Calculated properties

According to MACE-MPA-0+D3(BJ) (machine-learned potential), In4Se5S3 in Cm (Cm order with 33% unlike pairs) has a relative energy taking the Cm atomic ordering with 44% unlike-species pairs as zero of 0.177 meV atom⁻¹.

At the HISS level, HfZr2S2Te3Se in Cm (Cm-type order, 38% pairs of dissimilar atoms) (remark: doubtful: it includes the strain energy of another functional's geometry) shows a relative energy taking the Cm atomic ordering with 44% unlike-species pairs as zero of -2.639 meV atom⁻¹.